Calculated properties

According to DFT (r2SCAN), Re on W's site next to interstitial H in 2H-WSe2 (P63/mmc) (2H polytype, at the measured lattice, charge 0, atom: Re with 6 Se at 2.44 to 2.58 Å and 2 W at 2.97 to 2.99 Å, part of the defect) has a Bader charge of Re (ground state) of 0.54 e. According to HSE06 ΔSCF, an O atom (bonded to 3 Zr at 2.02 to 2.15 Å; 2.8 Å from the defect's centre; 4.3 Å into the amorphous ZrO2 from the interface) at an O vacancy (charge +2; 5.6 Å into the amorphous ZrO2 from the interface) in a stack of amorphous ZrO2/amorphous Al2O3 heterostructure (remark: atoms' shifts narrowly missed their lab check; one small model of the interface; includes a wider rearrangement of the stack) has a core-level O 1s binding-energy shift (relative to the same atom without the defect) of 0.44 eV. According to harmonic transition-state theory on r2SCAN+rVV10//rev-vdW-DF2, the reaction SiH2OC(CH3)(CHC(CH3)(O))* → SiHOC(CH3)(CHC(CH3)(O))* + H* on Co(0001) (remark: the same calculation in rev-vdW-DF2 missed its lab check on barriers; the barrier may be far too high, as the path may not begin at the reactant's lowest pose) has a log10 of the forward rate constant in s⁻¹ (400 °C) of 10.1 and a log10 of the backward rate constant in s⁻¹ (300 °C, per site at unit coverages) of 8.0. At the hybrid DFT (HSE06) level, a cobalt substitutional on hafnium in hafnon (HfSiO4) (in its lowest form at each charge) (remark: the supercell may bias an open shell's anisotropy; not checked against measurements) shows a lowest principal value of the elastic dipole (positive if it expands the crystal) (charge 0) of -7.6 eV, a middle principal value of the elastic dipole (positive if it expands the crystal) (charge 0) of -3.6 eV and a highest principal value of the elastic dipole (positive if it expands the crystal) (charge 0) of -0.2 eV. At the r2SCAN+rVV10 + harmonic transition-state theory on rescaled r2SCAN geometries and vibrations level, I migration by the interstitial mechanism in HfN (Fm-3m) (at rest I takes a site of N and pushes that atom out, under 1 bar of I2, as if the solution stayed dilute and no compound formed) (remark: not checked against measurements; the lowest interstitial has a host atom off its site, which may take a high barrier to reach; the small cell strains the interstitial, raising its energy; the small cell strains the saddle, raising its energy; a lower path may have been missed; reaching this path from the most stable site may cost more) shows a log10 of the permeability in atoms/(m s) (100 °C) of -222.4, a log10 of the permeability in atoms/(m s) (400 °C) of -115.5 and a log10 of the permeability in atoms/(m s) (800 °C) of -65.9. At the r2SCAN ΔSCF level, an O atom (of a hydroxyl; neighbours Zn at 1.92 Å (which has 4 O), Zn at 2.04 Å (4 O), In at 2.35 Å (6 O); H at 1.000 Å; 1.0 Å from the defect) at interstitial H (charge -1; as a hydroxyl; nearest metals Zn at 2.3 Å, Zn at 2.4 Å, In at 2.8 Å, Zn at 3.0 Å and In at 3.0 Å) in In-Zn-O in the amorphous phase (In:Zn at. ratio 1:2) (remark: a learned potential made the glass; it may ionize in a larger cell; metals trap two of the electrons, and in HSE06 such forms are almost never as stable as charge +1; without the cell's charged background, about 0.2 eV higher per unit of positive charge) shows a core-level O 1s binding-energy shift (relative to its element's mean in the defect-free film) of 1.35 eV. According to RPBE//r2SCAN+rVV10, the reaction Ga(acnac)* + 2 F* → Ga vacancy + GaF2(acnac)(g) (acnac = 4-iminopent-2-en-2-olate) at a top Ga atom (originally bonded to 5 F) on fivefold site of GaF3(01-12) (2.01 nm² cell) (remark: not checked against measurements) has a desorption energy of the etch product of 1.74 eV. At the DFT (r2SCAN) level, a substitutional H on an O site in amorphous indium tungsten oxide (In/W = 14/1) (remark: a learned potential made the glass; not checked against measurements; leaves out levels buried in the valence band; some of its traps are shallow in r2SCAN, and may ionise in a larger cell) shows a standard deviation over sites of the filled Kohn-Sham defect level (charge -1) of 0.33 eV. At the ωB97X-D3(BJ) level, gaseous Ti(SiH3)(NMe2)3⁻ (doublet, anion of: tris(dimethylamido)(silyl)titanium) shows a Ti-Si distance of 2.665 Å, a shortest Ti-N distance (center to ligand) of 1.957 Å, a longest Ti-N distance (center to ligand) of 1.974 Å, a smallest N-Ti-N angle of 109 degrees, a largest N-Ti-N angle of 111 degrees and a smallest N-Ti-Si angle of 107 degrees. According to HISS, interstitial Ta in wurtzite GaN (P63mc) (net spin 1 μB at charge +4 and 0 μB at charge +3, in a metastable form at charge +3) (remark: the same atoms are lower as another defect; an unsure charge correction; such values missed their lab check) has an emission width at 0 K (electron capture at charge +4) of 0.32 eV. According to hybrid DFT (HSE06), a calcium substitutional on hafnium adjacent to a titanium substitutional on hafnium in monoclinic HfO2 (charge -1, spin 1/2, about C1 symmetry, nucleus: Hf with 7 O at 1.98 to 2.30 Å, 2.18 Å from the atom with the most spin) (remark: this charge is never the stable one) has a net spin on the atom (in its Voronoi cell) of -0.014 electrons, a net s spin on the atom (in its PAW sphere) of -0.001 electrons, a net p spin on the atom (in its PAW sphere) of -0.001 electrons and a net d spin on the atom (in its PAW sphere) of -0.014 electrons. At the HSE06 + one-dimensional multiphonon theory level, a magnesium substitutional on hafnium adjacent to hydrogen at an interstitial site in ordered Hf0.5Zr0.5O2 (Pc) (net spin 1 μB at charge +2 and 0 μB at charge +1, in a metastable form at charge +1) (remark: the host also self-traps holes; such values missed their lab check badly, and real capture can be far faster) shows a direct multiphonon capture cross-section at 300 K (hole capture at charge +1) of 7.3e-18 cm², a direct multiphonon capture cross-section at 150 K (hole capture at charge +1) of 5.8e-19 cm², a direct multiphonon capture cross-section at 450 K (hole capture at charge +1) of 2.5e-17 cm², a direct multiphonon capture coefficient at 300 K (hole capture at charge +1) of 5.4e-11 cm³/s and an activation energy of the capture cross-section near 300 K (hole capture at charge +1) of 0.09 eV. According to DFT (r2SCAN), zinc-blende SiC (3C, F-43m) with 3.12% S substitution on the Si sublattice (1.5×10²¹ dopants/cm³) (periodic array of neutral dopants, at the undoped r2SCAN lattice, site symmetry 3m, no spin-orbit coupling) (remark: not checked against measurements) has a shift on doping of the lowest level into which the valence band edge splits of -0.070 eV, a spectral weight of the lowest level into which the valence band edge splits of 64 %, a shift on doping of the second-lowest level into which the valence band edge splits of 0.129 eV and a spectral weight of the second-lowest level into which the valence band edge splits of 27 %. At the rev-vdW-DF2 level, bond scission in Al(CH3)3* to give Al(CH3)2* and CH3* on Al-terminated RuAl(100) with a pre-existing F adlayer of 14.9 atoms per nm² (1.07 nm² cell) (remark: this method missed its lab check on clean surfaces' barriers; the surface itself rearranges; it binds differently on the clean surface) shows an energy of the transition state less that on the clean surface, both relative to the gas of 0.28 eV. According to HISS, a carbon substitutional on oxygen in hexagonal La2O3 (P-3m1) (net spin 2 μB at charge 0 and 1 μB at charge -1) (remark: this method missed its lab check) has a transition level above valence band (0/-1) of 3.70 eV and a transition level below conduction band (0/-1) of 2.19 eV. According to PBEsol ΔSCF on r2SCAN+rVV10 geometries, a surface S atom (bonded to Ge, and to Mo of the adsorbate; 0.1 Å above the adsorbate-free surface's top heavy atom) beside the adsorbed product of the step S-H* + MoO2Cl2 → S-MoO2Cl* + HCl on germanium (100) surface (2×1) whose dimers each carry one hydrogen atom and one SH group, with all the groups on the same side of the row (coverage 0.78 per nm²) (remark: its lab check passed, but had no case like this; the product may have lower forms; less sure, as electrons probably drifted into a level that the hole pulls down) has a core-level S 2p3/2 binding energy (from the vacuum level of the adsorbate-free surface, calibrated to one measured line) of 167.05 eV. According to DFT (r2SCAN), a Zn atom (bonded to 4 O; 2.91 Å from the defect) at interstitial H (charge -1; as a hydroxyl; nearest metals Ga at 2.3 Å, Ga at 2.4 Å, In at 2.8 Å, In at 2.8 Å and Zn at 2.9 Å) in amorphous In-Ga-Zn-O (In:Ga:Zn = 1:1:2) (remark: such values missed their lab check; a learned potential made the glass; it may ionize in a larger cell; metals trap two of the electrons, and in HSE06 such forms are almost never as stable as charge +1; includes a lasting rearrangement of the glass) has a quadrupole coupling C_Q of ⁶⁷Zn of -22.6 MHz and a field-gradient asymmetry η of 0.50. According to binary-encounter-Bethe (BEB) theory on G0W0 levels//ωB97X-D3(BJ), gaseous V(OH) (name: hydroxovanadium) (remark: not checked against measurements) has a total electron-impact ionization cross section at 50 eV of 6.85 Å², a total electron-impact ionization cross section at 70 eV of 7.20 Å², a total electron-impact ionization cross section at 100 eV of 7.11 Å², a total electron-impact ionization cross section at 200 eV of 5.92 Å², a total electron-impact ionization cross section at 500 eV of 3.67 Å² and a total electron-impact ionization cross section at 1000 eV of 2.27 Å². At the DFT (r2SCAN) level, Pca2₁ Hf0.25Zr0.75O2 with 6.25% Al on cation sites, compensated by vacancies on 1.56% of O sites (stress-free, one quasi-random Zr23Hf7Al2O63 cell, uniform polarization reversal with the polar and spacer layers swapping roles) (remark: not checked against measurements) shows a switching barrier of 31.1 meV per formula unit, an energy of the reversed state relative to the start, with the dopants left in place of 23.1 meV per formula unit and a spontaneous polarization (half the charge switched along c) of 37.9 μC/cm². According to hybrid DFT (HSE06), a chlorine substitutional on carbon adjacent to a titanium substitutional on silicon in 4H-SiC (in its lowest form at each charge) (remark: the spin is unsure; not checked against measurements) has a relaxation volume (charge +1, Fermi level at the valence band top) of 16.5 Å³, a relaxation volume (charge +1, Fermi level at the conduction band bottom) of 16.9 Å³, a slope of the formation energy with tensile biaxial strain in the (001) plane (charge +1, Fermi level at the valence band top) of -600 meV/%, a slope of the formation energy with tensile strain under uniaxial stress along [100] (charge +1, Fermi level at the valence band top, minimum over orientations) of -248 meV/% and a slope of the formation energy with tensile strain under uniaxial stress along [100] (charge +1, Fermi level at the valence band top, maximum over orientations) of -215 meV/%. According to PBEsol + non-self-consistent spin-orbit coupling on rescaled r2SCAN geometries, an isolated [100] nanowire with a diameter of 0.81 nm, made of ZrAl3 (I4/mmm) (D023 structure, 12 atoms per repeat, as Al9Zr3) (remark: functionals differ widely on its moments; its moments gain little, and may vanish with more k-points) has a density of states at the Fermi level of 0.820 states/(eV atom). According to r2SCAN+rVV10, O2 adsorbed on InP(100)-(2×2), ending in P dimers with one H each (coverage 0.72 per nm², intact) (remark: a bond of the surface opens) has a deformation energy of the surface of 2.06 eV, a deformation energy of the adsorbate of 1.87 eV, an interaction energy of the deformed adsorbate and surface of -5.37 eV, a nonlocal dispersion term of the adsorption energy of -0.12 eV, a zero-point energy change on adsorption of 0.04 eV and a highest harmonic wavenumber of the adsorbate of 770 cm-1. According to PBEsol ΔSCF on r2SCAN+rVV10 geometries, a surface W atom (bonded to O and 10 W, and to N of the adsorbate; 1.0 Å below the adsorbate-free surface's top heavy atom; one of 2 alike) beside the adsorbed product of the step Hf(NMe2)4 → Hf(NMe2)3* + NMe2* on p(2×1)-O/W(110) (0.5 ML, threefold hollow) (coverage 0.88 per nm²) (remark: its lab check passed, but had no case like this; the product may have lower forms) has a core-level W 4f7/2 binding energy (from the Fermi level, calibrated to one measured line) of 31.52 eV and a core-level W 4f7/2 binding-energy shift (relative to the substrate's own line) of 0.13 eV. At the level of a mean-field microkinetic model on r2SCAN+rVV10//rev-vdW-DF2 (worse than guessing on published processes), thermal ALD of Cu on Cu(111) from Cu(hfac)2, then O3, then H2 (doses: 10 Pa for 2 s then 100 Pa for 10 s then 100 Pa for 10 s, with 5 s purges, hfac: hexafluoroacetylacetonate) (remark: this model missed its lab check; the precursor already loosens a ligand as it lands; the model has no sink for the precursor's carbon, so any that stays limits growth; saturation is unsure, as dense layers rebuild the surface; self-limited growth, with solid C favoured) shows a net Cu growth per cycle (300 °C) of 1.2 atoms/nm². At the r2SCAN+rVV10 level, a surface Al atom (bonded to 6 Al, and to F of the adsorbate; 0.3 Å above the adsorbate-free surface's top heavy atom) beside reacted SF6 (split into F3S (with no bond to the surface) and 3 × F (on Al)) on clean Al(111) surface (coverage 0.91 per nm²) (remark: other products may be lower) shows a shortest bond length Al-Al of 2.82 Å, a longest bond length Al-Al of 2.86 Å and a bond length Al-F (to the adsorbate) of 1.68 Å. At the r2SCAN+rVV10 level, CO2 adsorbed on hydroxylated wurtzite ZnO(0001), with 5.6 bridging OH per nm² (coverage 0.92 per nm², intact) (remark: the slab has an unscreened polarization field; a bond of the surface opens) shows a shortest bond from adsorbate O to surface Zn of 2.00 Å, a shortest bond from adsorbate C to surface O of 1.32 Å, a shortest hydrogen bond (O-H···O, from the surface's H to the acceptor) of 2.10 Å and a largest change in C-O bond length on adsorption of 0.125 Å. At the DFT (r2SCAN) level, the (011) surface of TiSi2 (Cmcm) (C49 structure, axes a < c < b, 15.5 Å slab, relaxed in the 1×1 cell, a corrugated cut whose sides interlock by 0.40 Å, with Si outermost on both sides, for the Si atom 1.08 Å below the outermost atom) shows an outward displacement from the bulk site of -0.02 Å, a lateral displacement from the bulk site of 0.02 Å, a Bader charge of -0.47 e and a shortest Si-Si distance of 2.452 Å. According to RPBE at r2SCAN's lattice, a chlorine substitutional on sulfur adjacent to hydrogen at an interstitial site in zinc-blende ZnS (F-43m) (charge 0, C2v symmetry, local vibrational mode: the 2nd highest of 4, a bend or wag of H across its bonds to Zn and Zn) has a harmonic wavenumber (64-site cell, one k-point) of 849 cm-1. According to transition-state theory on RPBE with r2SCAN+rVV10's prefactor, a single Cu adatom on Mo(211) (remark: the same calculation in r2SCAN+rVV10 missed its lab check on barriers; the prefactor is assumed, and may be tenfold off) has a rate per path of exchange with a surface atom (25 °C) of 2.1e-14 s⁻¹, a rate per path of exchange with a surface atom (100 °C) of 3.6e-09 s⁻¹, a rate per path of exchange with a surface atom (250 °C) of 0.0033 s⁻¹ and a rate per path of exchange with a surface atom (400 °C) of 6.8 s⁻¹. According to rev-vdW-DF2, the band of the symmetric N-H stretch of NH2 bonded to two Rh (2 modes per cell) at the reacting site after the step N2H4 → NH2* + NH2* (N2H4 dissociates at its N-N bond) on clean Rh(111) surface (1.0 nm² cell) (remark: such values missed their lab check in r2SCAN+rVV10; the product may have lower forms) has a harmonic wavenumber (intensity-weighted mean) of 3295 cm-1. According to HSE06 on r2SCAN geometries, 4H-SiC (P63mc) with Mg on 1.56% of the C sites (7.6×10²⁰ cm⁻³) (periodic array of neutral dopants, site beside 4 Si (hexagonal), at the undoped r2SCAN lattice, site symmetry m, no spin-orbit coupling) (remark: not checked against measurements; another form is close in energy, and other methods may prefer it) has a computed mean energy of the lowest minority-spin impurity band in the gap (above the valence band edge) of 1.68 eV, a computed bottom of the lowest minority-spin impurity band in the gap (above the valence band edge) of 1.53 eV, a computed top of the lowest minority-spin impurity band in the gap (above the valence band edge) of 1.72 eV, a filling of the lowest minority-spin impurity band in the gap of 100 %, a share on Mg of the lowest minority-spin impurity band in the gap of 1 % and a share on Mg's neighbors of the lowest minority-spin impurity band in the gap of 31 %. According to DFT (r2SCAN), a Ga atom (bonded to 4 O; 1.61 Å from the defect) at an O vacancy (charge 0; the missing O was bonded to 3 Ga; nearest metals Ga at 1.6 Å, Ga at 2.5 Å, Zn at 2.6 Å, Ga at 2.6 Å and Ga at 3.3 Å) in amorphous In-Ga-Zn-O (In:Ga:Zn = 1:3:2) (remark: such values missed their lab check; a learned potential made the glass) has a quadrupole coupling C_Q of ⁷¹Ga of 43.8 MHz and a field-gradient asymmetry η of 0.32.